Computed values

At the HISS+SOC level, Ba₃SrAg₄Se₆ in Cm (remark: doubtful: it includes the strain energy of another functional's geometry) shows an alloy formation enthalpy from the C2/m parent compounds Ba₂Ag₂Se₃ and Sr₂Ag₂Se₃ of -8.479 meV/atom.